According to PBEsol, Ca5CdO6 (space group Cm) (+0.75% uniaxial strain along [100]) has a longest distance from Ca to its first shell of neighbours of 2.407 Å and a mean transverse strain of -0.226 %. At the PBE level, Ti2SrCaO6 (space group Pmm2) (+2.25% [100] uniaxial strain) shows a longest distance from Ca to its first shell of neighbours of 2.454 Å and a mean transverse strain of -0.909 %. At the r2SCAN level, Ga8Ca3 (space group Immm) shows a longest distance from Ca to its first shell of neighbours of 3.417 Å. At the PBEsol level, ZnAgCa (space group C2/m) ((001) in-plane biaxial strain of +0.75%) shows a longest distance from Ca to its first shell of neighbours of 3.832 Å and a strain normal to the (001) plane of -0.762 %. According to PBE, clinopyroxene MgCaSi2O6 (+0.75% [010] uniaxial strain) has a longest distance from Ca to its first shell of neighbours of 2.835 Å and a mean transverse strain of -0.162 %. According to r2SCAN, Pd4ZrCaP4 (space group C2/m) ((100) in-plane biaxial strain of +1%) has a longest distance from Ca to its first shell of neighbours of 3.203 Å and a strain normal to the (100) plane of -1.115 %. According to PBEsol, CaBa2As2 (space group Cmc21) ((001) in-plane biaxial strain of +2.4%) has a longest distance from Ca to its first shell of neighbours of 3.032 Å and a strain normal to the (001) plane of -2.719 %. According to PBE, cotunnite-type CaH2 ((010) in-plane biaxial strain of -0.8%) has a longest distance from Ca to its first shell of neighbours of 2.613 Å and a strain normal to the (010) plane of 0.435 %. According to PBEsol, CuZn4Ca (space group Cmmm) ((001) in-plane biaxial strain of +1.5%) has a longest distance from Ca to its first shell of neighbours of 3.370 Å and a strain normal to the (001) plane of -0.763 %. According to PBE, Ga4CaO7 (space group C2/c) ((001) in-plane biaxial strain of +1%) has a longest distance from Ca to its first shell of neighbours of 2.408 Å and a strain normal to the (001) plane of -0.792 %. According to PBE, CaCo2CO (space group Fmmm) has a longest distance from Ca to its first shell of neighbours of 3.075 Å. At the PBEsol level, orthorhombic CaTiO3 (space group Pnma) (+1% uniaxial strain along [001]) shows a longest distance from Ca to its first shell of neighbours of 2.667 Å and a mean transverse strain of -0.272 %. According to PBE, post-perovskite IrCaO3 has a longest distance from Ca to its first shell of neighbours of 2.535 Å. According to PBE, Ga3Ag3Ca2 (space group Pm) ((010) in-plane biaxial strain of +3%) has a longest distance from Ca to its first shell of neighbours of 3.983 Å and a strain normal to the (010) plane of -2.240 %. According to PBE, CaCO3 (space group Ama2) (-1% biaxial strain in the (001) plane) has a longest distance from Ca to its first shell of neighbours of 2.430 Å and a strain normal to the (001) plane of 1.082 %. According to PBE, Ca2Li2SbAs (space group Pmm2) (+2.4% [100] uniaxial strain) has a longest distance from Ca to its first shell of neighbours of 3.485 Å and a mean transverse strain of -0.220 %. At the PBE level, CrB-type CaSi (space group Cmcm) (-3% uniaxial strain along [010]) shows a longest distance from Ca to its first shell of neighbours of 3.924 Å and a mean transverse strain of 0.699 %. According to PBEsol, K3Ca2SbO6 (space group Fddd) (-1.2% uniaxial strain along [010]) has a longest distance from Ca to its first shell of neighbours of 2.458 Å and a mean transverse strain of 0.312 %. According to PBEsol, CuCa2 (space group Pnma) (+1.2% [100] uniaxial strain) has a longest distance from Ca to its first shell of neighbours of 3.353 Å. According to PBE, CuCaOS (space group Pmmm) has a longest distance from Ca to its first shell of neighbours of 2.898 Å. At the r2SCAN level, Ca2OF2 (space group Cmmm) (at 4.5 GPa) shows a longest distance from Ca to its first shell of neighbours of 2.418 Å and a change in volume of -6.185 %. At the PBEsol level, CoCaSi2O6 pyroxene (+1% [010] uniaxial strain) shows a longest distance from Ca to its first shell of neighbours of 2.667 Å and a mean transverse strain of -0.265 %. According to PBE, CdCa3F8 (space group Cmmm) (-2% [001] uniaxial strain) has a longest distance from Ca to its first shell of neighbours of 2.402 Å and a mean transverse strain of 0.697 %. At the PBEsol level, orthorhombic perovskite RuCaO3 shows a longest distance from Ca to its first shell of neighbours of 2.651 Å. According to PBE+D3(BJ), CdCaBr4 (space group P2/m) (+1.5% [001] uniaxial strain) has a longest distance from Ca to its first shell of neighbours of 2.909 Å and a mean transverse strain of -0.448 %. According to r2SCAN, calcium-ferrite-type Co2CaO4 (-0.5% [100] uniaxial strain) has a longest distance from Ca to its first shell of neighbours of 2.410 Å and a mean transverse strain of 0.111 %.